Compound, Symmetry, System, Theory, Remark, Result
cubic zinc sulphide, -, "defect pair of Al on the Zn site and Al on the Zn site, charge 0, atom: S with 2 Zn at 2.32 Å and 2 Al at 2.38 to 2.39 Å, 2.4 Å from the defect", r2SCAN ΔSCF, "such values missed their lab check, which had only other elements", S 2p XPS chemical shift relative to the defect-free host -0.29 eV; S 2p initial-state CLS vs. defect-free bulk -0.16 eV; final-state contribution to the S 2p core-level shift relative to the perfect crystal -0.13 eV
Zn replacing Si near the interface of an amorphous SiO2 layer on amorphous InGaZnO4, -, "0.8 Å into the amorphous SiO2 from interface 2, at a site bonded to 4 O", TASK, one site in one model; shallow levels aren't counted; includes a wider rearrangement of the stack, stable charge state q at EF = EV (amorphous InGaZnO4) 0.00 e; charge state of lowest formation energy at the conduction band minimum of amorphous InGaZnO4 -2 e
non-crystalline In–Ga–Zn oxide with [In]:[Ga]:[Zn] = 3:1:1, -, "O atom (bonded to 4 In; 2.96 Å from the defect) at interstitial H (charge +1; as a hydroxyl; nearest metals In at 2.5 Å, Ga at 2.6 Å, Zn at 2.6 Å, In at 2.6 Å and In at 2.7 Å)", LAK on r2SCAN geometries, such values missed their lab check; a learned potential made the glass, ¹⁷O NMR quadrupolar coupling parameter C_Q 2.37 MHz
β-silicon nitride, -, "defect pair of Ge on the Si site and H in an interstitial position, net spin 1 μB at charge -2 and 0 μB at charge -3, in a metastable form at charge -2", HISS, it has rearranged away from the named sites; one charge is never the lowest (negative U); the pair isn't bound at some charges; this method missed its lab check, (2-/3-) CTL above the VBM 5.17 eV; (2-/3-) CTL below the CBM 1.46 eV
Cl-doped (21-31) twin boundary in hcp Ru, -, 1.07 solute atoms per nm², DFT-PBEsol, the same calculation in r2SCAN missed its lab check, "minimum segregation energy over all sites, relative to the most stable bulk Ru site (negative if bound) -2.29 eV"
bulk CuI, F-43m, etch reaction CuI(s) + 2 PMe3(g) → CuI(PMe3)2(g), HSE06-D3(BJ)//r2SCAN+rVV10, only r2SCAN+rVV10 has a lab check's verdict, overall reaction energy per removed atom -0.41 eV
cubic gallium phosphide, -, "defect pair of Zn on the Ga site and Zn on the Ga site, charge -1, spin 1/2, about C2v symmetry, nucleus: Zn with 4 P at 2.35 to 2.39 Å, part of the defect, 2.39 Å from the atom with the most spin, mean of 2 alike", r2SCAN on HSE06 geometries, probably depends on the cell's size; the isotropic part lacks core polarization, ⁶⁷Zn isotropic hyperfine interaction A_iso -10.6 MHz; ⁶⁷Zn anisotropic hyperfine constant b (A∥ = a + 2b) 3.05 MHz
hydroxylated α-Al2O3(0001) surface with 15.3 bridging OH groups per nm², -, "Cl atom (in Cl3HOW; bonded to W; one of 3 alike) of the adsorbed product of the step O-WCl4* + H2O → O-WCl3(OH)* + HCl (earlier: WCl5 binds at O-H and loses Cl as HCl), coverage 0.73 per nm²", r2SCAN ΔSCF on r2SCAN+rVV10 geometries, not checked against measurements; the product may have lower forms, Cl 2p3/2 binding energy shift relative to Cl bonded to H in gas-phase HCl -5.25 eV; initial-state term of ΔEB(Cl 2p3/2) relative to Cl attached to H in HCl gas -2.57 eV; final-state contribution to the Cl 2p3/2 core-level shift relative to Cl bonded to H in gas-phase HCl -2.68 eV
reaction Hf(CH3O)(MeCp)2(CH3)* → Hf(MeCp)2(CH3)* + CH3O* on Si-terminated HfSi(210) (axes b < c < a), -, -, harmonic transition-state theory on RPBE//rev-vdW-DF2, DFT didn't follow the whole path, "log10 of the reverse rate coefficient in s⁻¹ per surface site at 300 °C, for unit coverages of the reacting species 5.7; reactive sticking coefficient at 300 °C (log10) -15.9"
reaction Al(CH3CH(CH2)CH3)2(Cp)* → Al(CH3CH(CH2)CH3)2* + (Cp)* on Al/Cu-terminated θ-CuAl2(101), -, -, RPBE//rev-vdW-DF2, "only an estimate, as no saddle converged; the reactant is unbound in this method, so this means little", barrier height from the adsorbed reactant to the transition state 0.37 eV
supported Mo_6 cluster on bare m-ZrO2(-111), -, lowest heaped or upright form, r2SCAN+rVV10, -, "shortest Mo-Mo internuclear distance in the cluster 2.24 angstrom; shortest distance to a surface O atom 2.10 angstrom; Bader charge transfer from the cluster to the support (positive when the cluster loses electrons) 0.79 e; net spin magnetization of the cluster by Hirshfeld partitioning 0.0 μB; E_adh (vs. isolated cluster at its as-adsorbed geometry, positive if bound) 7.50 eV"
wurtzite ZnS with Ca on 41.7% of the cation sites, -, "stress-free, one quasi-random Zn28Ca20S48 cell, single domain", r2SCAN+rVV10, not checked against measurements, elastic tensor component C11 58 GPa; elastic tensor component C12 42 GPa; elastic tensor component C13 40 GPa; elastic tensor component C33 62 GPa; elastic tensor component C44 17 GPa
water-mediated cleavage of the Si-O bond of Si(C6H5)(OH)2-OSiH3 in the aqueous phase (cluster stand-in for a low-k film or silane monolayer), -, "3 further explicit waters, in pure water, associative path", PBE0-D3(BJ)/SMD//B3LYP-D4, this method missed its lab check, activation free energy at 25 °C (largest rise from the reactants or any earlier minimum) 83.2 kJ/mol; base-10 logarithm of the per-bond Eyring rate (s⁻¹) in neat water at 25 °C -1.8
wurtzite gallium nitride, P63mc, "defect pair of Mn on the Ga site and Zn on the Ga site, in its lowest form at each charge", hybrid DFT (HSE06), not checked against measurements, "(1+/0) CTL above the VBM 0.90 eV; dε(+1/0)/dP, referenced to the VBM 5 meV/GPa; pressure coefficient of the depth of the (+1/0) charge transition level below the conduction band edge 33 meV/GPa"
V_O–F pair near the monoclinic HfO2(001)/amorphous SiO2 heterointerface, -, 2.0 Å into the amorphous SiO2 from interface 1, HISS, one site in one model; the same calculation in HSE06 missed its lab check, +1/-1 transition energy with respect to the valence-band top of monoclinic HfO2 5.59 eV
elementary step Al(C2H5)Cl2* + * → Al(C2H5)Cl* + Cl* on NiAl(100) with Al termination, -, -, RPBE//rev-vdW-DF2, -, barrier height from the adsorbed reactant to the transition state 0.21 eV; TS energy vs. gas-phase reactant -1.48 eV
ordered Hf0.5Zr0.5O2, Pc, "defect pair of C on the O site and F on the O site, polar orthorhombic phase, Hf and Zr in alternate (001) planes, charge -2, spin 1/2, on the O site with 1 Hf and 2 Zr at a mean 2.11 Å and the O site with 2 Hf and 2 Zr at a mean 2.19 Å, about C1 symmetry, nucleus: O with 2 Hf at 2.13 to 2.18 Å and 2 Zr at 2.14 to 2.18 Å, 2.18 Å from the atom with the most spin", r2SCAN on HSE06 geometries, -, ¹⁷O NQCC -0.90 MHz; net unpaired spin inside the atomic Voronoi polyhedron 0.079 electrons
Ga2O3 in the amorphous state, -, "Ga atom (bonded to 5 O; 2.84 Å from the defect) at interstitial H (charge -1; as a hydroxyl; nearest metals Ga at 2.5 Å, Ga at 2.5 Å, Ga at 2.8 Å, Ga at 2.9 Å and Ga at 3.1 Å)", DFT (r2SCAN), such values missed their lab check; a learned potential made the glass; metals trap two of the electrons, ⁷¹Ga C_Q -18.1 MHz; electric-field-gradient (EFG) asymmetry η 0.76
amorphous ternary oxide containing indium and zinc in a mole ratio of 1 to 2, -, "In atom (bonded to 6 O; 3.39 Å from the defect) at an O vacancy (charge 0; the missing O was bonded to 2 In and 2 Zn; nearest metals In at 1.8 Å, Zn at 1.8 Å, Zn at 2.5 Å, In at 2.7 Å and Zn at 3.1 Å)", DFT (r2SCAN), not checked against measurements; a learned potential made the glass; with the core hole its sign may differ, "initial-state contribution to the In 1s binding energy shift from the average over In atoms in the defect-free film -0.42 eV; ΔEB(In 1s, initial state) with respect to the same site in the defect-free cell -0.15 eV"
hexagonal Re (rhenium), P63/mmc, "free-standing (0001) slab, 0.67 nm thick,, 3 atomic layers, 300 K, current along [1-100]", RPBE on rescaled r2SCAN geometries, not checked against measurements, G_ball/W (ΔEF = -0.2 eV) 13.9 G₀/nm; G_ball/W (ΔEF = -0.1 eV) 15.0 G₀/nm; G_ball/W (ΔEF = +0.1 eV) 14.3 G₀/nm; G_ball/W (ΔEF = +0.2 eV) 13.0 G₀/nm
amorphous ternary oxide containing gallium and zinc in a mole ratio of 1 to 1, -, "Ga atom (bonded to 4 O at 1.82 to 1.87 Å), defect-free, quenched sample 8", r2SCAN with semicore states, such values missed their lab check; a learned potential made the glass, ⁷¹Ga C_Q 11.2 MHz
(-111)-oriented monoclinic HfO2 after surface hydroxylation (2.3 × 10¹⁴ terminal and 2.3 × 10¹⁴ bridging OH groups/cm²), -, "C atom (in C5H7O2; bonded to O and 2 C; one of 2 alike) of reacted acetylacetone (enol) (split into C5H7O2 (on Hf) and H (on O)), coverage 0.76 per nm²", HSE06 ΔSCF on r2SCAN+rVV10 geometries, "not checked against measurements; other products may be lower; less sure, as electrons probably drifted into a level that the hole pulls down", "C 1s binding energy shift referenced to the C bonded to O and 2 C in gas-phase Hacac, C-O bond length 1.25 Å, C-C bond lengths 1.43 to 1.50 Å -0.59 eV"
gaseous SiF2(OH), -, name: difluoro(hydroxo)silicon, binary-encounter-Bethe (BEB) theory on G0W0 levels//ωB97X-D3(BJ), not checked against measurements, total electron-impact ionization cross section at 70 eV 6.43 Å²; total electron-impact ionization cross section at 100 eV 6.71 Å²; total electron-impact ionization cross section at 200 eV 5.92 Å²; total electron-impact ionization cross section at 500 eV 3.79 Å²; total electron-impact ionization cross section at 1000 eV 2.38 Å²
second transition state in the aqueous cleavage of the Si-O bond of SiH2(SiH3)-OH (a cluster model of silicon) by water, -, "3 further explicit waters, in pure water, associative path; at this point: Si-O breaks and 2 H transfers", ωB97M-V/SMD//B3LYP-D4, -, Wiberg bond index of the Si–O bond to the leaving group 0.46; IAO charge on the central Si atom 0.87 e; leaving-oxygen IAO charge -0.90 e
gas-phase reaction Ti(CH3)Cl3 + CH3OH → Ti(CH3O)Cl3 + CH4, -, -, transition-state theory with Eckart tunneling on CCSD(T)//ωB97X-D3(BJ), "the same calculation in ωB97M-V missed its lab check on rates; its basis overbinds saddles with such heavy atoms, so the barrier is probably too low", log10 of the high-pressure-limit rate constant (cm³ molecule⁻¹ s⁻¹) at 100 °C -19.2; log10 of the high-pressure-limit rate constant (cm³ molecule⁻¹ s⁻¹) at 200 °C -18.3; log10 of the high-pressure-limit rate constant (cm³ molecule⁻¹ s⁻¹) at 300 °C -17.7; log10 of the high-pressure-limit rate constant (cm³ molecule⁻¹ s⁻¹) at 400 °C -17.2
sublimation 1/2 Hf2(acac)2(OiPr)6(s) → HfC14H28O5(g), -, "molecular crystal, space group P-1, 1 formula unit per primitive cell, hypothetical packing copied from the Zr analogue", rev-vdW-DF2, "this method missed its lab check on differences between like compounds; probably too high, as the crystal has no thermal expansion or disorder", sublimation entropy ΔS_sub at 298 K and 1 bar 307 J/(mol K)
hexagonal lanthana, P-3m1, "Sb on the La site, charge -1, spin 1/2, about Cs symmetry, nucleus: O with 1 Sb at 2.16 Å and 3 La at 2.34 to 2.48 Å, 2.16 Å from the atom with the most spin, mean of 2 alike", r2SCAN on HSE06 geometries, this charge is never the stable one; in a test radical the isotropic part was over 25% off the all-electron value, isotropic ¹⁷O HFCC -30.7 MHz; ¹⁷O dipolar hyperfine coupling T (A∥ = a_iso + 2T) -12.7 MHz
low quartz (silica), -, "Ir in an interstitial position, charge +2, spin 1/2, about C1 symmetry, nucleus: O with 2 Si at 1.61 to 1.62 Å, 3.5 Å from the atom with the most spin", PBEsol on HSE06 geometries, -, isotropic ¹⁷O HFCC -1.62 MHz; ¹⁷O dipolar hyperfine coupling T (A∥ = a_iso + 2T) -1.11 MHz; ¹⁷O NQCC -5.10 MHz; net unpaired spin inside the atomic Voronoi polyhedron 0.011 electrons
ZrN, Fm-3m, "Bi migration by the vacancy mechanism, on Zr's site, paired with a vacancy of Zr, rich limits set by the pure elements or spontaneous vacancies, ignoring other compounds", PBEsol on r2SCAN geometries, the same calculation in r2SCAN missed its lab check; diffusion in real samples may be far faster, "Ea for diffusion, equilibrium cv, Zr-rich 7.05 eV; Ea for diffusion, equilibrium cv, N-rich 4.08 eV"
reaction WH2Cp2* + O* → WH2(Cp)* + cyclo[CH(O)CHCHCHCH]* on W(110), -, -, harmonic transition-state theory on r2SCAN+rVV10//rev-vdW-DF2, "the same calculation in rev-vdW-DF2 missed its lab check on barriers; the saddle is only one stage's, and another may be higher; a lower path, on which other bonds change too, may exist; DFT didn't follow the whole path", "log10 of the reverse rate coefficient in s⁻¹ per surface site at 300 °C, for unit coverages of the reacting species 1.3"
Ni substituting for W at the (211) twin boundary in C11b WSi2, -, one solute atom per 0.85 nm², DFT (r2SCAN), not checked against measurements, "free-surface minus interface segregation energy per solute atom (Rice-Wang, negative = embrittling), with the most stable site on either fracture surface -1.83 eV; ΔW_sep (solute at its lowest-energy fracture-surface site) -0.34 J/m²; surface binding energy of the solute with respect to a substitutional site in bulk WSi2, most stable site on either fracture surface, negative for binding -2.70 eV"
amorphous La2Hf2O7, -, "reaction Hf-O + H2O → Hf-OH + H-O of one molecule with one Hf-O bond, at one 2.27 Å bond picked as typical, with the attacked Hf bonded to 6 O, and the leaving O to 2 Hf and 2 La at angles of 90°, 97° and 171° to the bond", r2SCAN+rVV10, a learned potential made the glass; other bonds change too; the molecule falls apart with no barrier; the energy may include a settling of the glass, ZPE correction to ΔE_rxn (relative to the separated gas molecule and glass) 0.12 eV